Simulation summary

(001) SnF4, reaction Sn(tfac)* + F* + Htfac(g) → Sn(tfac)2* + HF(g) (tfac = trifluoroacetylacetonate) at a top Sn atom (originally bonded to 6 F), cell area 1.65 nm² by r2SCAN+rVV10 (remark: not checked against measurements) -> reaction energy of the ligand's uptake 0.12 eV
amorphous-phase Zn2SiO4, reaction Si-O + H2 → Si-H + H-O of one molecule with one Si-O bond, at one 1.62 Å bond picked for a low transition state, with the attacked Si bonded to 4 O, and the leaving O to 1 Si and 2 Zn at angles of 120° and 141° to the bond, at the transition state by r2SCAN+rVV10 (remark: a learned potential made the glass; other bonds change too; reducing the cations instead may be far more favourable; the attacked bond doesn't fully break) -> distance from the attacked Si to the leaving O 1.69 Å, distance from the attacked Si to the molecule's attacking H 2.36 Å, distance from the molecule's attacking H to the transferred H 1.84 Å, distance from the leaving O to the transferred H 0.99 Å
polar orthorhombic (Pca21) Hf0.75Zr0.25O2 with Ge on 3.12% of the cation sites, stress-free, one quasi-random Hf23Zr8GeO64 cell, single domain, axis 1 the long one and 3 along the polarization as counted from fluorite by r2SCAN+rVV10 (remark: not checked against measurements) -> piezoelectric constant e33 -1.56 C/m², piezoelectric constant e31 -1.96 C/m², piezoelectric constant e32 -1.63 C/m², piezoelectric constant e15 -0.33 C/m², piezoelectric constant e24 0.69 C/m²
non-crystalline In-Ga oxide of metal composition In:Ga = 3:1, In atom (bonded to 6 O; 3.56 Å from the defect) at interstitial H (charge -1; as a hydroxyl; nearest metals In at 2.4 Å, In at 2.6 Å, In at 2.8 Å, In at 2.8 Å and In at 3.5 Å) by r2SCAN (remark: not checked against measurements; a learned potential made the glass; it may ionize in a larger cell; metals trap two of the electrons, and in HSE06 such forms are almost never as stable as charge +1; includes a lasting rearrangement of the glass; without the cell's charged background, about 0.2 eV higher per unit of positive charge; with the core hole its sign may differ) -> initial-state In 1s binding-energy shift (relative to its element's mean in the defect-free film) -0.26 eV, initial-state In 1s binding-energy shift (relative to the same atom without the defect) -0.14 eV
non-crystalline Ga-Zn oxide of metal composition Ga:Zn = 2:1, Zn atom (bonded to 4 O; 3.95 Å from the defect) at interstitial H (charge -1; as H on metal; nearest metals Ga at 1.6 Å, Zn at 2.1 Å, Ga at 2.3 Å, Ga at 2.9 Å and Ga at 3.1 Å) by LAK on r2SCAN geometries (remark: such values missed their lab check; a learned potential made the glass; usually not the lowest form at this charge; includes a lasting rearrangement of the glass) -> quadrupole coupling C_Q of ⁶⁷Zn 11.3 MHz
Bi adatom on Rh(110) by transition-state theory on RPBE with PBEsol's prefactor (remark: the same calculation in r2SCAN+rVV10 missed its lab check on barriers; the prefactor is assumed, and may be tenfold off) -> rate per path of exchange with a surface atom (25 °C) 6.3e-06 s⁻¹, rate per path of exchange with a surface atom (100 °C) 0.019 s⁻¹, rate per path of exchange with a surface atom (250 °C) 170 s⁻¹, rate per path of exchange with a surface atom (400 °C) 26000 s⁻¹
gas-phase proton-transfer reaction Ti(CH3O)Cl3 + CH3OH → Ti(CH3O)2Cl2 + HCl by PW6B95-D3(BJ)//ωB97X-D3(BJ) (remark: the same calculation in ωB97M-V missed its lab check on activation energies) -> activation enthalpy at 298 K (from separated reactants, singlet path) 20.0 kJ/mol
V_O with NH added, near the amorphous HfO2/amorphous In2O3 interface, 2.0 angstroms inside the HfO2 (amorphous) from interface 1 by TASK (remark: one site in one model; a metastable level in HSE06; the passivant doesn't stay bonded at the defect; the defect moves or rebonds away from this site; a nearby site is lower; a lower state of another sort isn't counted; includes a wider rearrangement of the stack; the same calculation in HSE06 missed its lab check) -> transition level above valence band of amorphous In2O3 (+6/+5) 0.08 eV
non-crystalline In-Ga oxide of metal composition In:Ga = 1:1, Ga atom (bonded to 5 O; 3.94 Å from the defect) at an O vacancy with one H 3.2 Å away (charge -1; as H on metal; the missing O was bonded to 1 In and 2 Ga; the metals nearest to the vacant site are In at 1.7 Å, Ga at 1.7 Å, Ga at 2.2 Å, Ga at 2.6 Å and Ga at 3.5 Å) by HSE06 on r2SCAN geometries (remark: such values missed their lab check; a learned potential made the glass; metals trap two of the electrons, and in HSE06 such forms are almost never as stable as charge +1; includes a lasting rearrangement of the glass) -> quadrupole coupling C_Q of ⁷¹Ga 6.1 MHz
ordered Hf0.5Zr0.5O2 in No. 7, H–vacancy complex (H_i–V_O), O site, 1 Hf + 2 Zr neighbours at a mean 2.11 Å, net moment 0 μB at charge +1 and 1 μB at charge 0 by HSE06 (remark: one charge is never the lowest (negative U); such values missed their lab check) -> relaxation energy (charge +1, from the geometry of charge 0) 0.94 eV, Huang Rhys factor (charge +1, from the geometry of charge 0) 22, effective phonon energy (charge +1, along the +1/0 configuration coordinate) 35 meV, effective phonon energy (charge 0, along the +1/0 configuration coordinate) 31 meV
non-crystalline In-Ga oxide of metal composition In:Ga = 1:5, In atom (bonded to 6 O at 2.11 to 2.46 Å), no defects, quench #6 by LAK on r2SCAN geometries (remark: such values missed their lab check, which had only other elements; a learned potential made the glass) -> quadrupole coupling C_Q of ¹¹⁵In 180 MHz
3C-SiC, Cu substituting for Si (Cu_Si), total spin moment of 2 μB in the -1 charge state and 1 μB in the -2 charge state by r2SCAN (remark: the spin is unsure; such values missed their lab check) -> emission width at 0 K (hole capture at charge -2) 0.31 eV